- N dangling bond (backed by two Si and one Ga) near the interface of Si3N4 on the polar faces of GaN, 1.3 Å into the amorphous Si3N4 from interface 1, the Ga face, (0001), of GaN against Si3N4, Fermi level at the VBM of GaN, against H2 molecules: HSE (remark: one site in one model; not checked against measurements) E_f from the H-passivated site, q = +1 1.25 eV, E_f from the H-passivated site, q = -1 3.30 eV